DFT (LDA) predicts that Sn2SeTe (space group P4/mmm) (at 1.5 GPa) has a volume of 27.4 Å³ per atom.